Calculated properties

an interstitial N2 molecule in amorphous In-Ga-Zn oxide (In:Ga:Zn = 1:1:2) | HSE06 (relaxed in HSE06) (remark: a learned potential made the glass; not checked against measurements; a lower hop is often missed; one hop doesn't show how mobile it is) | standard deviation of the lowest single-hop N₂ migration barrier over void-adjacent sites in charge state 0: 0.63 eV